{"compound": "CrMn₄Co₁₀Ge₅", "space_group": "R3̄m", "method": "r2SCAN meta-GGA", "magnetic moment [μB per atom]": 1.20}
{"compound": "Fe₄Si", "space_group": "I4/m", "method": "r2SCAN meta-GGA", "magnetic moment [μB per atom]": 2.01}
{"compound": "Rb2AgHgCl6", "space_group": "P21/c", "method": "r2SCAN+rVV10", "magnetic moment [μB per atom]": 0.00}
{"compound": "Mn₂NiGaC", "space_group": "P4/mmm", "method": "r2SCAN meta-GGA", "magnetic moment [μB per atom]": 0.00}
{"compound": "La₃Fe₄Si₄", "space_group": "I4̄3m", "method": "r2SCAN meta-GGA", "magnetic moment [μB per atom]": 0.00}
{"compound": "RbAg2CeCl8", "space_group": "P-1", "method": "r2SCAN+rVV10", "magnetic moment [μB per atom]": 0.00}
{"compound": "Hf₃Zr₃VBi₂", "space_group": "P6̄2m", "method": "r2SCAN meta-GGA", "magnetic moment [μB per atom]": 0.00}
{"compound": "AmZn₃As₃", "space_group": "P6₃/mmc", "method": "r2SCAN meta-GGA", "magnetic moment [μB per atom]": 0.00}
{"compound": "Be₂CoBr₆", "space_group": "C2/c", "method": "r2SCAN+U+rVV10", "magnetic moment [μB per atom]": 0.00}
{"compound": "Co₈Pt", "space_group": "I4/mmm", "method": "r2SCAN meta-GGA", "magnetic moment [μB per atom]": 1.72}
{"compound": "SrZr₂F₁₁", "space_group": "Ibam", "method": "r2SCAN meta-GGA", "magnetic moment [μB per atom]": 0.07}
{"compound": "SrCu2(BO3)2", "space_group": "I-42m", "method": "r2SCAN+U", "magnetic moment [μB per atom]": 0.00}
{"compound": "LiTlMoBr6", "space_group": "P-3", "method": "r2SCAN+U+rVV10", "magnetic moment [μB per atom]": 0.00}
{"compound": "Y₂CuB₄O₁₀", "space_group": "P2₁/c", "method": "r2SCAN meta-GGA", "magnetic moment [μB per atom]": 0.06}
{"compound": "CaCr₃(BO₃)₄", "space_group": "R32", "method": "r2SCAN+U", "magnetic moment [μB per atom]": 0.40}
{"compound": "Co₂Ni₅Pt", "space_group": "Immm", "method": "r2SCAN meta-GGA", "magnetic moment [μB per atom]": 0.97}